r2SCAN+rVV10 predicts that the reaction Hf(MeCp)2Me(OMe) → C14H19HfO* + H* (by C-H scission; Hf(MeCp)2Me(OMe) = methoxo(methyl)bis(methylcyclopentadienyl)hafnium) at a full inhibitor layer of trimethoxy(propyl)silane (bound by Si(nPr)(OMe)3 → SiC6H15O3* + ½ H2; 1.9 per nm²), less one molecule per cell, on clean Ru(0001) (cell footprint 1.57 nm²) (remark: not checked against measurements; other bonds change too) has a reaction energy before product desorption, relative to the separated reactants of -2.02 eV.

RPBE//rev-vdW-DF2 gives Mo(PF2)(PF3)2* dissociation into Mo(PF3)2* and PF2* on Mo(110) (remark: this method puts whole depositions too far uphill) an energy change of the surface reaction, each species adsorbed on its own of -1.10 eV.